Task: estimate the PBEsol result for the (010) surface of SnSi3 in Fmm2 (9.6 Å film, hydrogen-capped).
Answer: VBM depth below vacuum 4.51 eV

As measured, SnO2 (P42/mnm) has an ionisation energy of 7.9 eV (valence band maximum relative to vacuum).
Q: What does PBE+rVV10L give for a 2D slab of tin(IV) oxide (SnO2) in P-3m1, No. 164 (thickness of 3 layers)?
A: The VBM depth below vacuum is 8.27 eV.

Task: estimate the PBEsol result for the (110) surface plane of CoO4Sb in Imma, No. 74 (film 6.3 angstroms in thickness).
Answer: VBM depth below vacuum 5.72 eV

Q: What does PBE give for the (11-20) surface plane of aluminum trihydride (AlH3) in R-3c, No. 167 (film 8.8 angstroms in thickness)?
A: The VBM depth below vacuum is 6.53 eV.

Q: What does PW91 give for a neutral Se monovacancy in a sheet of tungsten(IV) selenide (WSe2) (cell size N_atoms = 36) (remark: doubtful)?
A: The VBM depth below vacuum is 5.17 eV.

Q: What does SCAN give for the (11-20) surface plane of Hg2SeTe in P3m1, No. 156 (film 4.6 angstroms in thickness)?
A: The VBM depth below vacuum is 5.52 eV.

Q: What does LDA give for the (11-20) surface plane of Ge7KNa in P3m1, No. 156 (film 9.4 angstroms in thickness)?
A: The VBM depth below vacuum is 3.09 eV.

Q: What does HSE06@PBE give for the (100) surface plane of Al2InP3 in Cmc21, No. 36 (film 6.0 angstroms in thickness)?
A: The VBM depth below vacuum is 6.27 eV.